DFT results

compound & symmetry & system & functional & remark & result \\
\hline
amorphous Si3N4 with 4.3 F and 4.3 NH per nm² & - & etch step (*N)3SiF + H(g) → (*N)2SiF• + *NH (H• breaking the Si-N back bond, from the N side), at a site with one Si that starts bonded to F at 1.58, N at 1.73, N at 1.77 and N at 1.80 Å, whose 1.73 Å bond breaks, 1.16 nm² cell & r²SCAN+rVV10 & not checked against measurements; its edge-sharing tetrahedra may be unusually reactive; one patch of a glass that a learned potential made; one site of one small amorphous model; other bonds change too; the surface is metastable, as it has a lower form & energy of the product state with respect to the non-interacting reactants 1.10 eV \\
amorphous In-Ga-O with In:Ga = 1:1 & - & Ga atom (bonded to 5 O; 3.53 Å from the defect) at an O vacancy holding one H (charge -1; as H on metal; the missing O was bonded to 3 In and 1 Ga; nearest metals Ga at 1.7 Å, In at 2.0 Å, In at 2.4 Å, In at 2.7 Å and In at 2.9 Å) & r²SCAN & not checked against measurements; a learned potential made the glass; the structure isn't a minimum in HSE06; it may ionize in a larger cell; metals trap two of the electrons, and in HSE06 such forms are almost never as stable as charge +1; without the cell's charged background, about 0.2 eV higher per unit of positive charge; with the core hole its sign may differ & ΔE_B(Ga 1s, initial state) with respect to the pristine-film Ga average -0.18 eV; defect-induced initial-state shift in the Ga 1s binding energy of the same atom -0.15 eV \\
surface-hydroxylated (0001) α-Al2O3 (areal density of bridging OH = 15.3 nm⁻²) & - & C atom (in a molecule with no bond to the surface; bonded to 2 H and 2 C; one of 2 alike) of intact adsorbed butanal, coverage 0.73 per nm² & PBEsol ΔSCF on r²SCAN+rVV10 geometries & - & BE(C 1s) relative to E_vac of the surface prior to adsorption (single-line experimental calibration) 289.91 eV \\
a-In–Ga–Zn–O with cation ratio In:Ga:Zn = 1:3:2 & - & Ga atom (bonded to 4 O; 2.60 Å from the defect) at an O vacancy (charge +2; the missing O was bonded to 2 Ga and 1 Zn; nearest metals Ga at 1.9 Å, Zn at 2.6 Å, Ga at 2.6 Å, Ga at 3.3 Å and Zn at 3.4 Å) & r²SCAN & such values missed their lab check; a learned potential made the glass & ⁷¹Ga QCC (C_Q) 37.2 MHz; asymmetry parameter η of the electric field gradient tensor 0.81 \\
nitrogen vacancy with an added fluorine atom near the interface of SiO2 deposited on GaN(1-100) & - & 0.5 Å into the GaN from interface 1 & HISS & one site in one model; the same calculation in HSE06 missed its lab check & (+2/0) charge transition level above the VBM of GaN 2.13 eV \\
RhAl & Pm-3m, no. 221 & Sn at the Al position (SnAl) & r²SCAN & not checked against measurements & dissolution energy of Sn with elemental bulk Sn and Al as reference states 2.35 eV \\
F on O's site in amorphous In-Ga-Zn oxide (In:Ga:Zn = 10:1:1) & - & - & HSE06 (relaxed in HSE06) & a learned potential made the glass; not checked against measurements; some sites trap no further electrons; some of its traps are shallow in r2SCAN, and may ionise in a larger cell & site-to-site variation (standard deviation) of the +1/-1 defect level 0.39 eV \\
W(110) (clean surface) & - & surface W atom (bonded to 10 W, and to C of the adsorbate; 0.1 Å above the adsorbate-free surface's top heavy atom; one of 2 alike) beside intact adsorbed CoCp(CO)2, coverage 0.88 per nm² & PBEsol ΔSCF on r²SCAN+rVV10 geometries & its lab check passed, but had no case like this; at best metastable, as a reacted form is lower & W 4f7/2 core-level binding energy relative to E_F (calibrated against one experimental peak) 31.38 eV; W 4f7/2 BE shift from the substrate signal -0.02 eV \\
clean Si(100)-p(2×2) surface with asymmetric dimers & - & surface Si atom (bonded to 3 Si, and to N of the adsorbate; 0.5 Å below the adsorbate-free surface's top heavy atom) beside intact adsorbed EtNH2, coverage 0.85 per nm² & HSE06 ΔSCF on r²SCAN+rVV10 geometries & - & BE(Si 2p3/2) relative to E_vac of the surface prior to adsorption (single-line experimental calibration) 105.03 eV; Si 2p3/2 BE shift from the substrate signal 0.74 eV \\
reaction Ir(EtCp)* → Ir(cyclo[C(CH2CH2)CHCHCHCH])* + H* on Ir(100) & - & - & r²SCAN+rVV10//rev-vdW-DF2 & the same calculation in rev-vdW-DF2 missed its lab check & activation energy (E_a) relative to the adsorbed reactant state 0.55 eV \\
GaAl7N8 & Cm, no. 8 & Pt at the Ga position (PtGa), an ordered alloy & DD-RSH-CAM & spin-orbit coupling matters here, and is left out; less sure for a partly filled d or f shell & (2+/+) thermodynamic transition level above the valence band edge 0.96 eV; (2+/+) thermodynamic transition level below the conduction band edge 5.03 eV; (+/0) thermodynamic transition level above the valence band edge 1.89 eV; (+/0) thermodynamic transition level below the conduction band edge 4.10 eV; (0/-) thermodynamic transition level above the valence band edge 3.35 eV; (0/-) thermodynamic transition level below the conduction band edge 2.64 eV \\
a-In–Ga–Zn–O with cation ratio In:Ga:Zn = 3:1:1 & - & O atom (bonded to 3 In; 2.52 Å from the defect) at an O vacancy with one H 2.8 Å away (charge -1; as H on metal; the missing O was bonded to 3 In and 1 Ga; the metals nearest to the vacant site are Ga at 1.4 Å, In at 2.0 Å, In at 2.5 Å, In at 3.6 Å and Ga at 3.9 Å) & LAK on r²SCAN geometries & such values missed their lab check; a learned potential made the glass; metals trap two of the electrons, and in HSE06 such forms are almost never as stable as charge +1 & C_Q(¹⁷O) 4.23 MHz \\
the aqueous cleavage of the Si-N bond of Si(NHSiH3)(NH2)2-NH2 (a cluster model of silicon nitride) by H3PO4 with H3O⁺ & - & 3 further explicit waters, etchant at 1 mol/L, its parts already together, associative path & r²SCAN-D4/SMD//B3LYP-D4 & this method missed its lab check; the change with temperature is unreliable; ωB97M-V's Si-N barriers are far below those from measured etch rates & log10 of the Eyring rate constant per bond (s⁻¹) at 80 °C and 1 M preassociated etchant 7.6; log10 of the Eyring rate constant per bond (s⁻¹) at 160 °C and 1 M preassociated etchant 8.8 \\
hexagonal La2O3 & - & pair made of N at the O position and Zr at the La position (NO–ZrLa), charge +3, spin 1/2, on the O site with 4 La at a mean 2.39 Å, about C1 symmetry, nucleus: La with 7 O at 2.32 to 2.75 Å and 1 N at 3.26 Å, 3.26 Å from the atom with the most spin & r²SCAN on HSE06 geometries & - & Voronoi atomic spin population ρ 0.006 electrons \\
interstitial Si near the interface of Si4O5N2 on Si(001) & - & 4.4 Å into the amorphous Si4O5N2 from interface 1, bonded to 1 N + 1 O at charge +2, bonded to 1 H + 1 N + 1 O + 1 Si at charge 0, Fermi level at the VBM of Si, against Si & r²SCAN & one site in one model; not checked against measurements & formation energy of the defect with charge q = +2 3.99 eV; formation energy of the defect with charge q = +1 3.32 eV \\
Br loss from SiBr2Cl2* to give SiBrCl2* and Br* on the Si-terminated (210) facet of HfSi (axis convention b < c < a) & - & - & harmonic transition-state theory on RPBE//rev-vdW-DF2 & - & log10 of the reverse reaction rate per site in s⁻¹ at unit coverages and 300 °C -7.7; base-10 logarithm of the reactive sticking coefficient at 300 °C -8.2 \\
pristine m-ZrO2(-111) & - & ordered monolayer of the sulfonic acid C6H6O3S (R-SO3H → RSO3* + H*, R = phenyl, H* on a surface anion), 2.25 molecules per nm², 1 per cell & rev-vdW-DF2 & this kind of calculation missed its lab check; such tilts were far too large & inclination of the molecular tails to the surface normal 67 ° \\
freestanding rutile-type SnO2 (P42/mnm) nanosheet with (110) faces and a thickness of 6 cation layers & - & 2×1 cell, bare, doped with 1 Ge for Sn per 43 Å² cell, dopants in the outermost cation layer & LDA on r²SCAN+rVV10 geometries & not checked against measurements & solution energy (taking up rutile GeO2 and giving off rutile SnO2) 0.519 eV per Ge; change in vacuum-level offset upon doping (face nearer the dopants minus far face) 0.21 eV \\
transfer of one hydrogen atom from CH3CH2OH* to the surface, leaving CH2CH2OH*, on Rh(111) initially covered with 1.9 Cp rings/nm² & - & 1.57 nm² cell & harmonic transition-state theory on rev-vdW-DF2 & this method missed its lab check on clean surfaces' barriers; any barrier to entering the layer is left out & log10 of the probability of reaction per impinging gas molecule at 300 °C, provided the layer does not block it -4.2 \\
a-In–Ga–Zn–O with cation ratio In:Ga:Zn = 5:1:6 & - & O atom (bonded to 1 In, 1 Ga and 2 Zn; to 1 Ga and 2 Zn without the defect; 3.52 Å from the defect) at interstitial H (charge -1; as H on metal; nearest metals In at 1.9 Å, In at 2.1 Å, Zn at 2.7 Å, Zn at 2.9 Å and In at 3.1 Å) & HSE06 on r²SCAN geometries & such values missed their lab check; a learned potential made the glass; usually not the lowest form at this charge; the sign means little, as η is near 1 & C_Q(¹⁷O) -1.61 MHz \\
bixbyite In2O3 & Ia-3, no. 206 & pair made of N at the O position and Ti at the In position (NO–TiIn), charge +3, spin 1/2, on the In site with 6 O at a mean 2.19 Å, about C1 symmetry, nucleus: O with 4 In at 2.11 to 2.27 Å, 3.41 Å from the atom with the most spin & PBEsol on HSE06 geometries & - & isotropic ¹⁷O hyperfine constant A_iso -2.21 MHz; anisotropic part b of the ¹⁷O hyperfine interaction (A∥ = a_iso + 2b) -3.01 MHz; ¹⁷O nuclear quadrupole coupling e²Qq/h 1.86 MHz; Voronoi atomic spin population ρ 0.018 electrons \\
Cu3Al & Pmmn, no. 59 & suspended (100)-oriented film, 1.26 nm in thickness,, with the a axis shorter than b, 6 atomic layers, 300 K, current along [001] & PBEsol on rescaled r²SCAN geometries & not checked against measurements & ballistic electrical conductance per unit width with a rigid -0.2 eV shift of the Fermi level 12.7 G₀/nm; ballistic electrical conductance per unit width with a rigid -0.1 eV shift of the Fermi level 13.2 G₀/nm; ballistic electrical conductance per unit width with a rigid +0.1 eV shift of the Fermi level 14.7 G₀/nm; ballistic electrical conductance per unit width with a rigid +0.2 eV shift of the Fermi level 14.2 G₀/nm \\
O_i near the a-ZrO2/a-Al2O3 interface & - & 2.6 Å into the amorphous Al2O3 from interface 2, bonded to 2 Al + 1 O at charge +2, bonded to 3 Al at charge -2 & HSE06 & one site in one model; a metastable level; the defect moves or rebonds away from this site; its depth differs with its charge; this method missed its lab check; includes rebonding & configuration-coordinate difference ΔQ between the 0 and -1 charge states 12.0 amu^½ Å \\
La2Si2O7 (amorphous) & - & reaction Si-O + NH3 → Si-NH2 + H-O of one molecule with one Si-O bond, at one 1.62 Å bond picked for a low transition state, with the attacked Si bonded to 4 O, and the leaving O to 1 Si and 2 La at angles of 85° and 125° to the bond & r²SCAN+rVV10 & not checked against measurements; a learned potential made the glass; other bonds change too; the search is unsure in glasses with a metal & ΔE(free molecule + empty glass → pre-reaction complex) -1.14 eV \\